DFT results

With WC, we obtain for Rb2RuCl5Br(100) [I4mm] (7.0 Å thick film) an electron work function of 5.60 eV.

With r2SCAN+rVV10+SOC, we obtain for Zr2NiCu(001) [P21/m] (17.8 Å thick film) an electron work function of 3.10 eV.

Calculations on ScInAl(11-20) [P-6m2] (9.3 Å thick film) with r2SCAN+D3(BJ) yield an electron work function of 4.15 eV.

Calculations on Hf4Se(100) [I-42d] (12.4 Å thick film) with DFT (r2SCAN) yield an electron work function of 3.18 eV.

Calculations on MgLaZnIn(110) [F-43m] (7.7 Å thick film) with DFT (r2SCAN) (remark: doubtful) yield an electron work function of 3.69 eV.

Calculations on a thin (11-20)-oriented layer of Pt2Al3 (around 8 Å in thickness) with DFT (r2SCAN) (remark: doubtful: the k-mesh, or the interpolation on it, may be too coarse) yield an electron work function of 4.86 eV.

With DFT (LDA), we obtain for La5YAs6(010) [C2/m] (12.8 Å thick film) (remark: doubtful) an electron work function of 3.41 eV.

With hybrid DFT (HSE06), we obtain for the (001) surface of Sn3TeSe3 [P21/m] (11.6 Å film) an electron work function of 4.57 eV.

Calculations on a freestanding sheet of Ta3WSe8 [Cm] (1 monolayer) with HISS yield an electron work function of 5.62 eV.

Calculations on the (10-10) surface of WTi2O6 [P-31m] (17.2 Å film) with HSEsol (remark: doubtful: this k-mesh is coarse for a metal) yield an electron work function of 3.21 eV.

Calculations on BaPd2Au(10-10) [R-3m] (8.0 Å thick film) with HISS yield an electron work function of 3.49 eV.

Calculations on Ba2AuO4(001) [I4/mmm] (6.4 Å thick film) with optPBE-vdW yield an electron work function of 3.39 eV.

With hybrid DFT (HSE06), we obtain for a thin (10-10)-oriented layer of Ca3Mg3In2Ga (around 14 Å in thickness, indices relative to the ordered structure's axes, outermost Ca exchanged for Sr) an electron work function of 2.94 eV.

With DFT-PBEsol, we obtain for HfVAu4(110) [P4/mmm] (7.4 Å thick film) an electron work function of 4.67 eV.

Calculations on CoPtPdNi(100) [I-4m2] (7.5 Å thick film) with hybrid DFT (HSE06) yield an electron work function of 4.66 eV.

With DFT (r2SCAN), we obtain for CuHgO2(010) [C2/m] (7.5 Å thick film) an electron work function of 4.91 eV.

With DFT (r2SCAN), we obtain for La5NS4(110) [I4/mmm] (8.6 Å thick film) an electron work function of 1.99 eV.

Calculations on MnRh2Al(110) [Fm-3m] (8.4 Å thick film) with DFT-PBEsol yield an electron work function of 4.75 eV.

Calculations on Hf2TlC MAX phase(10-10) (14.3 Å thick film) with hybrid DFT (HSE06) yield an electron work function of 3.61 eV.

With hybrid DFT (HSE06), we obtain for TiPdCuIn(110) [F-43m] (6.7 Å thick film) an electron work function of 4.38 eV.

With DFT-PBEsol, we obtain for Mg4Au3Cu(11-20) [R-3m] (4.6 Å thick film) an electron work function of 3.77 eV.

Calculations on VB3(001) [C2/m] (16.5 Å thick film) with mBEEF yield an electron work function of 4.42 eV.

With hybrid DFT (HSE06), we obtain for the (001) surface of Au6In3Sb2 [P21/c] (9.8 Å film) (remark: doubtful: the cells may differ in a second way, such as a distortion that only some of them made, so their differences needn't come from the stated change) an electron work function of 4.49 eV.

Calculations on the (100) surface of Zr2PdSi2 [Immm] (7.6 Å film) with DFT (LDA) yield an electron work function of 3.81 eV.